We ran r2SCAN on Pd2ZrAl (P63/mmc) and found that its ωp is 4.54 eV, its root mean square (RMS) electron velocity on the Fermi surface is 4.42 ×10⁵ m/s, its ρ0λ product is 11.5 ×10⁻¹⁶ Ω m², its minimum unscreened plasma frequency is 3.80 eV, its ħω_p (max) is 4.87 eV and its best-axis ρλ is 10.2 ×10⁻¹⁶ Ω m².

We ran r2SCAN on Ti5FeRh4 (P4/mmm) and found that its ωp is 3.77 eV, its root mean square (RMS) electron velocity on the Fermi surface is 3.39 ×10⁵ m/s, its ρ0λ product is 12.8 ×10⁻¹⁶ Ω m², its minimum unscreened plasma frequency is 3.73 eV, its ħω_p (max) is 3.85 eV and its best-axis ρλ is 12.3 ×10⁻¹⁶ Ω m².

When YbSnTeO6 (P312) is calculated with r2SCAN, the ωp is 0.85 eV, the root mean square (RMS) electron velocity on the Fermi surface is 0.81 ×10⁵ m/s, the ρ0λ product is 98.1 ×10⁻¹⁶ Ω m², the minimum unscreened plasma frequency is 0.64 eV, the ħω_p (max) is 0.94 eV and the best-axis ρλ is 92.5 ×10⁻¹⁶ Ω m².

When BaMg2Au (Cmcm) is calculated with r2SCAN, the ωp is 3.30 eV, the root mean square (RMS) electron velocity on the Fermi surface is 4.41 ×10⁵ m/s, the ρ0λ product is 22.5 ×10⁻¹⁶ Ω m², the minimum unscreened plasma frequency is 2.51 eV, the ħω_p (max) is 4.06 eV and the best-axis ρλ is 15.3 ×10⁻¹⁶ Ω m².

We ran r2SCAN+rVV10 on SrPtTe (P63/mmc) and found that its ωp is 1.17 eV, its root mean square (RMS) electron velocity on the Fermi surface is 6.05 ×10⁵ m/s, its ρ0λ product is 236 ×10⁻¹⁶ Ω m², its minimum unscreened plasma frequency is 0.43 eV, its ħω_p (max) is 1.41 eV and its best-axis ρλ is 171 ×10⁻¹⁶ Ω m².

When Ti2VTe6 (C2/m) is calculated with r2SCAN+rVV10, the ωp is 2.13 eV, the root mean square (RMS) electron velocity on the Fermi surface is 3.98 ×10⁵ m/s, the ρ0λ product is 48.1 ×10⁻¹⁶ Ω m², the minimum unscreened plasma frequency is 1.43 eV, the ħω_p (max) is 2.68 eV and the best-axis ρλ is 29.4 ×10⁻¹⁶ Ω m².

When Sc4NiRh2 (R-3m) is calculated with r2SCAN, the ωp is 4.09 eV, the root mean square (RMS) electron velocity on the Fermi surface is 4.80 ×10⁵ m/s, the ρ0λ product is 14.5 ×10⁻¹⁶ Ω m², the minimum unscreened plasma frequency is 4.08 eV, the ħω_p (max) is 4.09 eV and the best-axis ρλ is 14.4 ×10⁻¹⁶ Ω m².

When Co2Ni2Ir (C2/m) is calculated with r2SCAN, the ωp is 5.05 eV, the root mean square (RMS) electron velocity on the Fermi surface is 3.76 ×10⁵ m/s, the ρ0λ product is 8.88 ×10⁻¹⁶ Ω m², the minimum unscreened plasma frequency is 4.87 eV, the ħω_p (max) is 5.14 eV and the best-axis ρλ is 7.83 ×10⁻¹⁶ Ω m².